Simulation summary

Calculations on SiClF3(ads) → SiF3(ads) + Cl(ads) on NiSi(111) with mixed Ni/Si termination with harmonic transition-state theory on rev-vdW-DF2 (remark: this method missed its lab check on barriers) yield a log10 of the forward rate constant in s⁻¹ (200 °C) of 6.9, a log10 of the forward rate constant in s⁻¹ (300 °C) of 7.8, a log10 of the forward rate constant in s⁻¹ (400 °C) of 8.5, a log10 of the backward rate constant in s⁻¹ (300 °C, per site at unit coverages) of -3.4 and a log10 of the reaction probability per collision from the gas (300 °C) of -5.7. With harmonic transition-state theory on optB88-vdW//rev-vdW-DF2, we obtain for the decomposition of adsorbed RuO(acac) to adsorbed Ru(acac) and an adsorbed O atom on Ru(10-11) (acac: acetylacetonate) (remark: the same calculation in rev-vdW-DF2 missed its lab check on barriers) a log10 of the forward rate constant in s⁻¹ (200 °C) of 9.4, a log10 of the forward rate constant in s⁻¹ (300 °C) of 10.1 and a log10 of the forward rate constant in s⁻¹ (400 °C) of 10.5. With harmonic transition-state theory on RPBE//rev-vdW-DF2, we obtain for the reaction Rh(Cp)* → Rh* + (Cp)* on Rh(211) a log10 of the forward rate constant in s⁻¹ (200 °C) of 6.6, a log10 of the forward rate constant in s⁻¹ (300 °C) of 7.6, a log10 of the forward rate constant in s⁻¹ (400 °C) of 8.4 and a log10 of the backward rate constant in s⁻¹ (300 °C, per site at unit coverages) of 8.9. Calculations on the reaction TiCp(NH)Cl* → Ti(HCl)CpN* on N/Ti-terminated TiN(100) with harmonic transition-state theory on RPBE//rev-vdW-DF2 (remark: probably too high; only an estimate, as no saddle converged) yield a log10 of the forward rate constant in s⁻¹ (200 °C) of -42.5, a log10 of the forward rate constant in s⁻¹ (300 °C) of -32.1 and a log10 of the forward rate constant in s⁻¹ (400 °C) of -24.7. Calculations on the bond scission of adsorbed MoBr3 that gives MoBr2* and Br* on molybdenum (111) with harmonic transition-state theory on optB88-vdW//rev-vdW-DF2 (remark: the same calculation in rev-vdW-DF2 missed its lab check on barriers; the saddle is mainly another motion than the bond's breaking) yield a log10 of the forward rate constant in s⁻¹ (200 °C) of 11.4, a log10 of the forward rate constant in s⁻¹ (300 °C) of 11.6, a log10 of the forward rate constant in s⁻¹ (400 °C) of 11.7 and a log10 of the backward rate constant in s⁻¹ (300 °C, per site at unit coverages) of 9.3. With harmonic transition-state theory on optB88-vdW//rev-vdW-DF2, we obtain for the reaction Ti(N(CH3)2)2(Cp)* → Ti(N(CH3)2)(Cp)* + N(CH3)2* on Si-terminated C54-TiSi2(111) (remark: the same calculation in rev-vdW-DF2 missed its lab check on barriers) a log10 of the forward rate constant in s⁻¹ (200 °C) of 10.8, a log10 of the forward rate constant in s⁻¹ (300 °C) of 11.3, a log10 of the forward rate constant in s⁻¹ (400 °C) of 11.7 and a log10 of the backward rate constant in s⁻¹ (300 °C, per site at unit coverages) of 5.9. With harmonic transition-state theory on RPBE//rev-vdW-DF2, we obtain for the Ir(C2H4)Cl2* fragmentation step giving IrCl2* + C2H4* on an Ir(111) slab a log10 of the forward rate constant in s⁻¹ (200 °C) of 8.1, a log10 of the forward rate constant in s⁻¹ (300 °C) of 8.8 and a log10 of the forward rate constant in s⁻¹ (400 °C) of 9.4. Calculations on the bond scission of adsorbed W(C2H5)Cl4 that gives W(C2H4)Cl4* and H* on tungsten (110) with harmonic transition-state theory on rev-vdW-DF2 (remark: this method missed its lab check on barriers) yield a log10 of the forward rate constant in s⁻¹ (200 °C) of 5.1, a log10 of the forward rate constant in s⁻¹ (300 °C) of 6.4, a log10 of the forward rate constant in s⁻¹ (400 °C) of 7.3 and a log10 of the backward rate constant in s⁻¹ (300 °C, per site at unit coverages) of -2.4. Calculations on loss of one F atom from adsorbed SiH2F2 to the surface, forming SiH2F* and F*, on Si-terminated NbSi2(10-12) with harmonic transition-state theory on r2SCAN+rVV10//rev-vdW-DF2 (remark: the same calculation in rev-vdW-DF2 missed its lab check on barriers) yield a log10 of the forward rate constant in s⁻¹ (200 °C) of 6.5, a log10 of the forward rate constant in s⁻¹ (300 °C) of 7.6, a log10 of the forward rate constant in s⁻¹ (400 °C) of 8.4, a log10 of the backward rate constant in s⁻¹ (300 °C, per site at unit coverages) of 7.7 and a log10 of the reaction probability per collision from the gas (300 °C) of -1.3. With harmonic transition-state theory on r2SCAN+rVV10//rev-vdW-DF2, we obtain for the reaction Al(CH3CH(CH2)CH3)3Cl* + Ti(CH3)Cl2* → Al(CH3CH(CH2)CH3)2Cl* + Ti(CH3CH(CH2)CH3)(CH3)Cl2* on Al-terminated γ-TiAl(110) (remark: the same calculation in rev-vdW-DF2 missed its lab check on barriers; the energy of spin polarization is rev-vdW-DF2's; the slab's lower magnetic state isn't used) a log10 of the forward rate constant in s⁻¹ (200 °C, per site at unit coverages) of 2.7, a log10 of the forward rate constant in s⁻¹ (300 °C, per site at unit coverages) of 4.4 and a log10 of the forward rate constant in s⁻¹ (400 °C, per site at unit coverages) of 5.5. Calculations on the reaction NH2* + O* → NH* + OH* on Co/Si-terminated CoSi2(110) with harmonic transition-state theory on r2SCAN+rVV10//rev-vdW-DF2 (remark: the same calculation in rev-vdW-DF2 missed its lab check on barriers) yield a log10 of the forward rate constant in s⁻¹ (200 °C, per site at unit coverages) of 6.1, a log10 of the forward rate constant in s⁻¹ (300 °C, per site at unit coverages) of 7.2, a log10 of the forward rate constant in s⁻¹ (400 °C, per site at unit coverages) of 8.0 and a log10 of the backward rate constant in s⁻¹ (300 °C, per site at unit coverages) of 12.4. Calculations on MoI2_ads + H_ads → MoI_ads + HI_ads on Mo2N(001) (β phase, Mo/N-terminated) with harmonic transition-state theory on r2SCAN+rVV10//rev-vdW-DF2 (remark: the same calculation in rev-vdW-DF2 missed its lab check on barriers; the program warned about an electronic state; probably too high; only an estimate, as no saddle converged) yield a log10 of the forward rate constant in s⁻¹ (200 °C, per site at unit coverages) of -12.6, a log10 of the forward rate constant in s⁻¹ (300 °C, per site at unit coverages) of -7.9 and a log10 of the forward rate constant in s⁻¹ (400 °C, per site at unit coverages) of -4.6.